Calculated properties

Sn2SrPbO6 (Fm-3m) by DFT (PBEsol) (remark: doubtful: it includes the strain energy of another functional's geometry) -> relative total energy (I-42m phase taken as zero) 38.28 meV per atom